Simulation summary

HSE06 hybrid DFT run on Ti2Ru3Ga in P4/mmm, (110) surface, 8.6 Å film finished: theoretical band gap Eg = 0.00 eV
r2SCAN meta-GGA run on YNi4Sn6 in No. 121 finished: density = 8.054 g cm⁻³, nearest-neighbor distance averaged over all atoms = 2.585 Å, a-axis length = 6.765 Å, unit-cell edge length c = 9.334 Å, mean Ni–neighbor distance (8 nearest neighbors) = 2.641 Å
r2SCAN meta-GGA run on Ba2LaO3 in Immm finished: average volume per atom = 19.5 Å³/atom
r2SCAN+rVV10 run on CsAgTeS3 in P21/c, Cd substituting for Ag, 1 in 4 (remark: doubtful) finished: total spin magnetic moment of the cell = 1 μB
HSE06 hybrid DFT run on TaW7 in No. 200 finished: Hill-averaged Poisson ratio = 0.317
HSE06 hybrid DFT run on V3Mo2Ru in No. 123 finished: theoretical band gap Eg = 0.00 eV
SevenNet-0 (machine-learned potential) run on Ba4MnCuSi6 in No. 42 (remark: not the ground state) finished: formation energy = -0.39 eV per atom
r2SCAN meta-GGA run on CrMnFeGa in No. 216, neutral H_i center, 32-atom supercell, referenced to the pure elements (remark: doubtful: a missing or small moment may come from starting with too little spin, or none) finished: formation enthalpy = 0.86 eV
HSE06 hybrid DFT run on Ra2ZrSnO6 in No. 225, K_Ra center, 1 out of 8 (remark: doubtful) finished: total spin magnetic moment of the cell = 1 μB
r2SCAN meta-GGA run on α-LiMgN in No. 216, Cd_Li center, 1 out of 16 (remark: doubtful) finished: total spin magnetic moment of the cell = 0.185 μB, maximum spin magnetic moment on a single atom = 0.015 μB
r2SCAN meta-GGA run on YCu4Ga6 in P-6m2 finished: a-axis length = 7.039 Å, unit-cell edge length c = 3.965 Å
r2SCAN meta-GGA run on Ti4GaAlN2 in P-6m2, (11-20) surface, 7.4 Å film finished: surface energy γ = 2.33 J/m2
HISS run on NbAu2 in P6/mmm, Cd substituting for Nb, 1 in 9 finished: density of states within about 0.4 eV of the Fermi energy = 0.299 states/eV per atom
r2SCAN meta-GGA run on SrLaTeSe in R3m, (11-20) surface, 8.8 Å film finished: work function Φ = 2.47 eV
r2SCAN meta-GGA run on BaCaZn, (100) film, about 14 Å thick (on the ordered crystal's own axes), with Cd for the outermost Ca finished: theoretical band gap Eg = 0.00 eV
AM05 run on CaPt3Si in I4mm finished: density of states within about 0.4 eV of the Fermi energy = 0.302 states/eV per atom
EV93 run on V3W3Cr2, (010)-oriented film, approximately 8 Å in thickness, {110}-oriented with respect to the parent tetragonal axes finished: work function Φ = 4.26 eV
r2SCAN meta-GGA run on Cr2NiB2 in No. 127, N_B center, 1 out of 16 finished: density of states within about 0.4 eV of the Fermi energy = 0.712 states/eV per atom
r2SCAN meta-GGA run on Sc2Fe3RuC2P2 in Cm finished: mean nearest-neighbor distance dNN(Fe) = 1.743 Å, mean nearest-neighbor distance dNN(Ru) = 1.848 Å
HSE06 hybrid DFT run on alpha-cristobalite SiO2 in No. 92, (0 0 1) surface plane, 7.0 Å thick film finished: theoretical band gap Eg = 5.39 eV; vs expt.: bulk SiO2 (quartz, P3121): band gap = 9.0 eV (approximate)
r2SCAN meta-GGA run on TaW3Mo3N7 in No. 8, neutral V_W center (site 2 of 3), calculated in a cell of 42 atoms finished: density of states within about 0.4 eV of the Fermi energy = 0.414 states/eV per atom
PET-OMat-S (machine-learned potential) run on InGa5N5As in No. 8, Sn_Ga center (site 2 of 5), 1 out of 15 finished: substitutional energy = 1.47 eV
HSE06 hybrid DFT run on CN in No. 58 finished: theoretical Eg (direct) = 6.068 eV
HSE06 hybrid DFT run on Zn3Mo2O9 in No. 11, Rh_Zn center (site 3 of 3), 1 out of 6 finished: theoretical maximum gap around the Fermi energy = 3.049 eV, theoretical HOMO-LUMO energy gap ΔEHL = 3.049 eV, total spin magnetic moment of the cell = 1 μB, maximum spin magnetic moment on a single atom = 0.706 μB